First-principles data

When the (11-20) surface of CaZrO3 (R3c) (8.4 Å film) is calculated with r²SCAN, the conduction band minimum below the vacuum level is 1.95 eV.

When the tetragonal Pb4GeTe5 (110) surface (I4) (21.3-Å-thick slab) is calculated with HSE, the conduction band minimum below the vacuum level is 3.30 eV.

When the orthorhombic Mg2SSe (010) surface (Pmmn) (16.0-Å-thick slab) is calculated with DFT-LDA, the conduction band minimum below the vacuum level is 3.29 eV.

When the tetragonal RbSrSb (100) surface (P4/nmm) (14.0-Å-thick slab) is calculated with r²SCAN, the conduction band minimum below the vacuum level is 2.16 eV.

We ran r2SCAN+D4 on the orthorhombic ZnInNO (010) surface (Pmc21) (5.8-Å-thick slab) (remark: doubtful: the cells may differ in a second way, such as a distortion that only some of them made, so their differences needn't come from the stated change) and found that its conduction band minimum below the vacuum level is 4.37 eV.

When the rhombohedral GeSi8C (11-20) surface (R3m) (3.7-Å-thick slab) is calculated with GGA-PBEsol, the conduction band minimum below the vacuum level is 4.57 eV.

We ran HSEsol on a nanosheet of monoclinic Mg2BrI3 (Pm) (3-layer-thick film) and found that its conduction band minimum below the vacuum level is 2.51 eV.

When a nanosheet of monoclinic W3MoS8 (Pm) (2-layer-thick film) is calculated with r2SCAN+rVV10 (remark: doubtful), the conduction band minimum below the vacuum level is 4.18 eV.

We ran r2SCAN+D3(BJ) on a nanosheet of monoclinic Mo2SeS3 (Pm) (3-layer-thick film) (remark: doubtful) and found that its conduction band minimum below the vacuum level is 5.05 eV.

We ran GGA-PBEsol on the (11-20) surface of LiN3 (R-3m) (8.1 Å film) and found that its conduction band minimum below the vacuum level is 2.43 eV.

When the (010) surface of Mg2ZnTe3 (Cc) (6.7 Å film) is calculated with DFT-LDA, the conduction band minimum below the vacuum level is 3.79 eV.

We ran r²SCAN on the trigonal Na3Bi (10-11) surface (P-3c1) (10.3-Å-thick slab) and found that its conduction band minimum below the vacuum level is 3.01 eV.

When the tetragonal Ca3SnSe4 (110) surface (P4/mmm) (14.7-Å-thick slab) is calculated with SCAN+rVV10, the conduction band minimum below the vacuum level is 3.09 eV.

When the cubic MgV4S8 (001) surface (F-43m) (4.9-Å-thick slab) is calculated with HSE (remark: doubtful: the cells may be in different spin or electronic states, so their differences needn't come from the stated change), the conduction band minimum below the vacuum level is 5.05 eV.

When the orthorhombic BaHOBr (010) surface (Pnma) (6.5-Å-thick slab) is calculated with r²SCAN, the conduction band minimum below the vacuum level is 1.23 eV.

When the monoclinic Cd5S2SeTe2 (010) surface (Cm) (8.7-Å-thick slab) is calculated with r²SCAN, the conduction band minimum below the vacuum level is 3.99 eV.

We ran GGA-PBEsol on the orthorhombic MgH2OCl2 (001) surface (Pnma) (16.9-Å-thick slab) and found that its conduction band minimum below the vacuum level is 3.54 eV.

We ran SCAN+rVV10 on a sheet of MgSnSi2O6 (remark: doubtful) and found that its conduction band minimum below the vacuum level is 0.69 eV.

We ran r2SCAN+rVV10 on the monoclinic Sr2PbSnO6 (010) surface (P21/c) (11.8-Å-thick slab) and found that its conduction band minimum below the vacuum level is 5.14 eV.

We ran r2SCAN+rVV10 on a nanosheet of 2H-CdI2 (1L) and found that its conduction band minimum below the vacuum level is 3.75 eV.

When the tetragonal Ba2MgS2I2 (100) surface (I4/mmm) (7.4-Å-thick slab) is calculated with GGA-PBEsol, the conduction band minimum below the vacuum level is 2.54 eV.

When the (11-20) surface of ilmenite-type ZnSnO3 (R-3) (5.3 Å film) is calculated with GGA-PBEsol, the conduction band minimum below the vacuum level is 5.39 eV.

We ran DFT-LDA on the (11-20) surface of Ti2SnO6 (P-31m) (10.0 Å film) and found that its conduction band minimum below the vacuum level is 5.56 eV.

When the monoclinic Sc2CrF8 (110) surface (C2/m) (15.3-Å-thick slab) is calculated with r2SCAN+rVV10, the conduction band minimum below the vacuum level is 4.30 eV.

We ran HSE on the (001) surface of LaVO4 (I41/a) (11.9 Å film) and found that its conduction band minimum below the vacuum level is 3.19 eV.

When a nanosheet of tetragonal Y2O2BrI (P4mm) (1L) is calculated with DFT-LDA (remark: doubtful), the conduction band minimum below the vacuum level is 2.89 eV.

When the perovskite SrHfS3 (100) surface (10.6-Å-thick slab) is calculated with HISS+SOC, the conduction band minimum below the vacuum level is 4.12 eV.

We ran HSE on the tetragonal AgBiSTe (100) surface (P4/nmm) (9.4-Å-thick slab) and found that its conduction band minimum below the vacuum level is 4.46 eV.

When a sheet of SrGe2I6 (C2/m) (2 layers) is calculated with r2SCAN+rVV10, the conduction band minimum below the vacuum level is 3.71 eV.

When the tetragonal TiSiO4 (001) surface (P-421m) (5.7-Å-thick slab) is calculated with DFT-LDA, the conduction band minimum below the vacuum level is 5.23 eV.

We ran TASK on a sheet of Zr3S2Se4 and found that its conduction band minimum below the vacuum level is 4.80 eV.

We ran HISS on the orthorhombic Cs2MnSnTe4 (001) surface (Fddd) (6.3-Å-thick slab) and found that its conduction band minimum below the vacuum level is 2.86 eV.